Computed values

compound  space group  system  theory  result
Y₂RuZn(001) slab  No. 123  top layer Y, then Ru and, on the other side, top layer Zn, then Y  r2SCAN  mean surface excess energy per unit area 1.16 J/m2; average isotropic surface stress (positive = tensile) 1.5 N/m
SrMo₆Se₄S₄(100) slab  No. 1  top layer Se, then Mo and, on the other side, top layer Sr, then S  r2SCAN  mean surface excess energy per unit area 0.58 J/m2; average isotropic surface stress (positive = tensile) -0.8 N/m
BaGa₂O₃S(110) slab  No. 44  top layer S, then GaO and, on the other side, top layer O, then O and BaGa₂  r2SCAN  mean surface excess energy per unit area 0.95 J/m2; E − E_VBM of occupied surface states 1.05 eV; average isotropic surface stress (positive = tensile) 1.5 N/m
Zn₄B₆O₁₃(110) slab  No. 217  top layer a half-occupied layer of Zn, then 2 O and, on the other side, top layer a half-occupied layer of Zn, then 3 O  r2SCAN  mean surface excess energy per unit area 1.25 J/m2; E − E_VBM of occupied surface states 0.72 eV; energy separation of unfilled surface states below the conduction-band bottom 1.11 eV; average isotropic surface stress (positive = tensile) 0.7 N/m
MnCu3  I4/mmm  (001) surface, ending in 2 Cu over MnCu and, on the other side, ending in MnCu over 2 Cu  r2SCAN  mean surface excess energy per unit area 1.81 J/m2; average isotropic surface stress (positive = tensile) 1.0 N/m
V4OF11  P1  (010) surface, ending in 2 F over V2OF and, on the other side, ending in 2 F over V2F2  r2SCAN+U  mean surface excess energy per unit area 0.94 J/m2; E − E_VBM of occupied surface states 0.52 eV; average isotropic surface stress (positive = tensile) -0.1 N/m
ordered W₀.₇₅Mo₀.₂₅(100) slab  No. 225  top layer a half-occupied layer of WMo, then 2 W  r2SCAN  mean surface excess energy per unit area 4.13 J/m2; average isotropic surface stress (positive = tensile) 2.7 N/m
antiperovskite Mn₃PdN(111) slab  -  top layer Mn₃Pd, then N and, on the other side, top layer N, then Mn₃Pd  r2SCAN  mean surface excess energy per unit area 1.72 J/m2; average isotropic surface stress (positive = tensile) 0.6 N/m
Ag2HgSiTe2Se2  C2  (110) surface, ending in half a plane of Hg over Te and, on the other side, ending in half a plane of Hg over Se  r2SCAN+rVV10  mean surface excess energy per unit area 0.38 J/m2; average isotropic surface stress (positive = tensile) -0.1 N/m
Y₃GaC(100) slab  No. 221  top layer YGa, then Y₂C and, on the other side, top layer Y₂C, then YGa  r2SCAN  mean surface excess energy per unit area 1.19 J/m2; average isotropic surface stress (positive = tensile) 0.8 N/m
La₆SbP₂Se₃(001) slab  No. 12  top layer Sb, then La and, on the other side, top layer La, then Se  r2SCAN+rVV10  mean surface excess energy per unit area 1.36 J/m2; average isotropic surface stress (positive = tensile) 0.8 N/m
ordered Sr₀.₅Ca₀.₅O₂(201̄) slab  No. 12  top layer O, then Sr and, on the other side, top layer O, then Ca  r2SCAN  mean surface excess energy per unit area 0.68 J/m2; average isotropic surface stress (positive = tensile) 0.8 N/m
luzonite-type In₀.₇₅Ga₀.₂₅As(110) slab  No. 215  top layer InGaAs₂, then As and, on the other side, top layer As, then 2 In  r2SCAN+rVV10  mean surface excess energy per unit area 0.71 J/m2; average isotropic surface stress (positive = tensile) 0.6 N/m
ordered CdTe₀.₅Se₀.₅(101̄0) slab  No. 156  top layer CdTe, then CdSe and, on the other side, top layer CdSe, then CdTe  r2SCAN+rVV10  mean surface excess energy per unit area 0.34 J/m2; average isotropic surface stress (positive = tensile) 0.2 N/m
Ti₃AuAl₂(001) slab  No. 65  top layer 3 Ti, then AuAl₂ and, on the other side, top layer AuAl₂, then 3 Ti  r2SCAN  mean surface excess energy per unit area 2.19 J/m2; average isotropic surface stress (positive = tensile) 1.0 N/m
BiMgO₃(101̄1) slab  No. 146  top layer a half-occupied layer of O, then Bi and, on the other side, top layer a half-occupied layer of O, then Mg  r2SCAN  mean surface excess energy per unit area 0.94 J/m2; average isotropic surface stress (positive = tensile) 0.2 N/m
Ba₂MnTaO₆(110) slab  No. 139  top layer Ba₂O₂, then MnTaO₄ and, on the other side, top layer MnTaO₄, then Ba₂O₂  r2SCAN+U  mean surface excess energy per unit area 1.24 J/m2; energy separation of unfilled surface states below the conduction-band bottom 0.73 eV; average isotropic surface stress (positive = tensile) 2.7 N/m
La21Mn8C12Bi7  Fm-3m  (100) surface, ending in half a plane of C over 4 La and, on the other side, ending in half a plane of C over La5Bi5  r2SCAN  mean surface excess energy per unit area 0.84 J/m2; average isotropic surface stress (positive = tensile) 0.9 N/m
ScPt₂Si(001) slab  No. 63  top layer Pt, then Pt and, on the other side, top layer ScSi, then Pt  r2SCAN  mean surface excess energy per unit area 2.17 J/m2; average isotropic surface stress (positive = tensile) 0.5 N/m
LaZn₂Al₂(001) slab  No. 139  top layer La, then Zn and, on the other side, top layer Zn, then 2 Al  r2SCAN  mean surface excess energy per unit area 1.46 J/m2; average isotropic surface stress (positive = tensile) 0.5 N/m
Ca3TeO6  P21/c  (001) surface, ending in O over O and CaTe and, on the other side, ending in O over Ca  r2SCAN  mean surface excess energy per unit area 1.28 J/m2; E − E_VBM of occupied surface states 0.71 eV; energy separation of unfilled surface states below the conduction-band bottom 1.34 eV; average isotropic surface stress (positive = tensile) 0.4 N/m
YScAu₆(001) slab  No. 25  top layer 2 Au, then Au and, on the other side, top layer 2 Au, then YAu  r2SCAN  mean surface excess energy per unit area 1.05 J/m2; average isotropic surface stress (positive = tensile) 1.9 N/m
SmCuP2  I4/mmm  (101) surface, ending in P over P and Cu and, on the other side, ending in P over Cu  r2SCAN  mean surface excess energy per unit area 1.25 J/m2; average isotropic surface stress (positive = tensile) 0.8 N/m
FeNiP₆(001) slab  No. 12  top layer a half-occupied layer of P, then 2 P  r2SCAN  mean surface excess energy per unit area 1.59 J/m2; average isotropic surface stress (positive = tensile) 0.4 N/m
Ba3Se4I2  C2/c  (110) surface, ending in Ba over Se and I and, on the other side, ending in BaI over Se  r2SCAN+rVV10  mean surface excess energy per unit area 0.53 J/m2; E − E_VBM of occupied surface states 0.15 eV; average isotropic surface stress (positive = tensile) 0.0 N/m
Heusler Co₂VAl(111) slab  -  top layer a half-occupied layer of Co, then Al and, on the other side, top layer a half-occupied layer of Co, then V  r2SCAN  mean surface excess energy per unit area 3.08 J/m2; average isotropic surface stress (positive = tensile) 2.1 N/m
LaMn₂Si₂B(001) slab  No. 123  top layer Si, then Mn₂B and, on the other side, top layer La, then Si  r2SCAN  mean surface excess energy per unit area 1.51 J/m2; average isotropic surface stress (positive = tensile) 1.0 N/m
AgCu₃In₄Te₈(102) slab  No. 1  top layer Te, then Cu₂In₂Te₂ and, on the other side, top layer 2 Te, then AgCuIn₂  r2SCAN+rVV10  mean surface excess energy per unit area 0.45 J/m2; average isotropic surface stress (positive = tensile) 0.3 N/m
NiPt₂Ag(0001) slab  No. 166  top layer Ag, then Pt and, on the other side, top layer Pt, then Ni  r2SCAN  mean surface excess energy per unit area 1.07 J/m2; average isotropic surface stress (positive = tensile) 2.1 N/m
FeNi₇(100) slab  No. 225  top layer 4 Ni, then FeNi₃ and, on the other side, top layer FeNi₃, then 4 Ni  r2SCAN  mean surface excess energy per unit area 2.57 J/m2; average isotropic surface stress (positive = tensile) 2.3 N/m
TiW  Pmmn  (011) surface, ending in TiW over 2 W and, on the other side, ending in 2 Ti over TiW  r2SCAN  mean surface excess energy per unit area 2.70 J/m2; average isotropic surface stress (positive = tensile) 2.6 N/m
Ti₆GaN(101̄1) slab  No. 148  top layer Ga, then Ti and, on the other side, top layer Ti, then Ti and Ti  r2SCAN  mean surface excess energy per unit area 2.15 J/m2; average isotropic surface stress (positive = tensile) 1.7 N/m